Simulation summary

## cubic Dy2 O3 (Ia-3, No. 206), B at an interstitial site (B(i))
r2SCAN results
remark: the spin is unsure; a lower state may be missing
number of unpaired electrons in the -2 charge state: 1

## amorphous multicomponent oxide with In, Ga and Zn cations in a mole ratio of 3:1:2, O atom (neighbours Zn at 1.90 Å (which has 4 O), In at 2.05 Å (5 O), In at 2.08 Å (6 O)), pristine, quenched model 7, 1 eV broadening, energies calibrated against the measured ZnO peak
LAK with a full core hole on r²SCAN geometries results
remark: not checked against measurements; a learned potential made the glass
O K-edge absorption intensity at the top of peak 1 of 2 (as a cross section): 0.81 Mb
O K-edge absorption cross section at the 2nd of 2 peaks: 0.39 Mb

## cubic Al1 Rh1 (Pm-3m, No. 221), La incorporated on the Al sublattice (LaAl)
PBEsol on r²SCAN geometries results
remark: not checked against measurements
defect formation energy of dissolved La, chemical potentials fixed by bulk La and bulk Al: 3.41 eV

## titanium–oxygen bond rupture by the combined action of HF and H3O⁺ in water for the Ti(OSiH3)2(OH)–OSiH3 cluster representing titanium silicate, route starting with metal binding of the new group, in 1 M pre-associated etchant with 3 extra explicit solvent waters
r²SCAN-D4/SMD//B3LYP-D4 results
remark: this method missed its lab check; the metal has fewer neighbors than in many solids, so may react far more easily than its film; the metal may hold too few waters; ωB97M-V's barriers on metals are below measured ones; forms with a further bridge, which can be much lower, were left out
maximum Gibbs energy rise from the reactants or any minimum to a later transition state at 25 °C: 31.4 kJ mol⁻¹
per-bond log10 TST rate (rate in s⁻¹) for 1 M preassociated etchant at T = 25 °C: 7.3

## phosphorus-doped oxide (PSG) with 1 P per 8 Si (Si32P4O74 cell), reaction P=O + H2 → P(H)-OH of one molecule with one P=O bond, at a 1.45 Å bond chosen as representative, where the P under attack has four O neighbors at 1.45, 1.55, 1.58 and 1.58 Å and the O of the double bond is bonded to 1 P
r²SCAN on r²SCAN+rVV10 geometries results
remark: the same calculation in r2SCAN+rVV10 missed its lab check on reaction energies; the glass is a bond-switching model
product-state energy with the free molecule plus empty glass as the zero of energy (negative = more stable): 0.78 eV

## gaseous Co(OH)(CO)2
PBE0-D3(BJ)//ωB97X-D3(BJ) results
remark: the singlet is spin-contaminated, so the true gap may be twice this
E(singlet) − E(triplet): 36.6 kJ mol⁻¹

## reaction Ru(tmm)(CO)3* → Ru(tmm)(CO)2* + CO* on Ru(0001) precovered with 7.5 CO per nm², 1.59 nm² cell, tmm: trimethylenemethane
RPBE//rev-vdW-DF2 results
remark: an earlier saddle may be higher; the reactant is unbound in this method, so this means little
intrinsic activation energy of the surface step, from the adsorbed reactant: 0.09 eV

## O at an interstitial site in low-density amorphous InGaZnO4, ρ = 5.53 g cm⁻³, where, in charge state 0, a peroxide bond joins an O lying 1.96 Å from Zn and 2.13 Å from In to an O lying 2.18, 2.24 and 2.33 Å from three In atoms, E_F at the conduction band bottom, referenced to half the energy of O2
r2SCAN results
remark: a learned potential made the glass; not checked against measurements, and a related check on crystals missed; a single hole may be bound too weakly; one site in one model; includes a lasting rearrangement of the glass
E_form, charge state -1: -0.11 eV

## C (Fd-3m), Be on C's site next to Be on C's site, in its lowest form at each charge
r2SCAN results
relaxation volume in charge state -1 with the Fermi level at the valence band maximum: 7.2 Å³
relaxation volume in charge state -1 with the Fermi level at the conduction band minimum: 6.3 Å³
biaxial strain coefficient of the defect formation energy ((001) plane, tensile positive), lowest value over all orientations, charge state -1, Fermi energy at the valence-band edge: -387 meV/%
(dE_f/dε_∥)_max over orientations, (001) biaxial strain, tension positive, q = -1, E_F = E_VBM: -346 meV/%
dE_f/dε for uniaxial stress ∥ [110] (ε > 0 in tension, q = -1, E_F = E_VBM, min. over orientations): -303 meV/%
maximum strain derivative of the defect formation energy over orientations, uniaxial tension along [110], charge state -1, Fermi level at the VBM: -79 meV/%

## diffusive transport of oxygen in the bulk of iridium
rev-vdW-DF2 results
remark: the same calculation in r2SCAN missed its lab check
activation enthalpy of diffusion, including any defect formation enthalpy: 2.54 eV

## formation of RuOCl4 and N2 from RuCl4 and N2O by gas-phase O-atom transfer
PW6B95-D3(BJ)//ωB97X-D3(BJ) results
remark: the same calculation in ωB97M-V missed its lab check on transition metals' reaction enthalpies; a ground state's spin is unsure
enthalpy of reaction at 298 K: -107.5 kJ mol⁻¹

## aqueous [FeBr(H2O)5]⁺, octahedral, quintet
B3LYP-D4/C-PCM with no outer waters results
r(Fe–Br): 2.530 angstrom
min. Fe–water bond length: 2.181 angstrom
Fe–H2O bond length (max): 2.222 angstrom

## gaseous Ni(dmap), name: (1-dimethylamino-2-propoxo)nickel
G0W0@ωB97X-D3(BJ)//ωB97X-D3(BJ) results
remark: not checked against measurements
ionisation energy of occupied level 1, counted from the highest, degenerate levels grouped: 6.6 eV
ionisation energy of occupied level 2, counted from the highest, degenerate levels grouped: 6.8 eV
ionisation energy of occupied level 3, counted from the highest, degenerate levels grouped: 7.3 eV
ionisation energy of occupied level 4, counted from the highest, degenerate levels grouped: 7.4 eV
ionisation energy of occupied level 5, counted from the highest, degenerate levels grouped: 7.7 eV
ionisation energy of occupied level 6, counted from the highest, degenerate levels grouped: 7.9 eV

## P63mc 4H-SiC with 1.56% substitution of Si by In (7.6×10²⁰ cm⁻³), periodic array of neutral dopants, hexagonal site next to 4 C, undoped r2SCAN lattice, site symmetry 3m
r2SCAN results
remark: not checked against measurements; another form is close in energy, and other methods may prefer it
mean radius R_1 of the first coordination shell of In: 2.125 angstrom
minimum nearest-neighbour distance of In: 2.113 angstrom
longest In nearest-neighbor bond length: 2.129 angstrom
In off-centering distance: 0.01 angstrom
net magnetic moment per dopant: 0.37 μ_B
⟨d_NN⟩ of the replaced atom in the pure host: 1.888 angstrom

## La2Si2O7 in the amorphous state, reaction Si-O + H2 → Si-H + H-O of one molecule with one Si-O bond, average of 3 typical bonds
PBE0-D3(BJ) on r²SCAN+rVV10 geometries results
remark: barely checked against measurements; a learned potential made the glass; probably about 0.2 eV too low, to judge by coupled cluster on molecules; the search is unsure in glasses with a metal; at some sites the attacked bond doesn't fully break; includes the molecule's move from another atom, where it may react more easily
activation energy E_a from the lowest-energy pre-reaction state at the bond: 1.98 eV

## an O vacancy near the interface of amorphous SiO2 on β-Ga2O3(010), 1.5 Å into the amorphous SiO2 from interface 1, at a site bonded to 2 Si
r2SCAN results
remark: one site in one model; shallow levels aren't counted; includes a wider rearrangement of the stack
most stable charge state q with Fermi level at the valence-band maximum of β-Ga2O3: 2 e
favoured charge state q at E_F = E_CBM of β-Ga2O3: 0.00 e